Simulation summary

Calculations on the complex formed by substitutional Mn on the Ga site and substitutional In on the Ga site in wurtzite gallium nitride (P6<sub>3</sub>mc, #186) (charge 0, spin 2, about Cs symmetry, nucleus: Mn with 4 N at 1.92 to 2.03 Å, part of the defect and with the most spin) with DD-PBE0 on HSE06 geometries (remark: not checked against measurements) yield a ⁵⁵Mn quadrupole coupling constant C<sub>Q</sub> of 52.0 MHz.